DFT results

* Fe₁₃Zr₂O₂₀ (I-4, #82): DFT-r2SCAN site magnetic moment (max.) 3.57 μB, saturation magnetic polarisation J_s 0.85 T, energy gain of the FM state over the most stable alternative spin configuration -145 meV per magnetic atom